Calculated properties

We ran r²SCAN with spin–orbit coupling on electrons in MgCdSeS [R3m, rhombohedral] and found that its Seebeck coefficient at 600 K (doping 1e+18 per cm³) is -369 μV/K, its Seebeck coefficient at 600 K (doping 1e+19 per cm³) is -183 μV/K and its Seebeck coefficient at 600 K (doping 1e+20 per cm³) is -58 μV/K.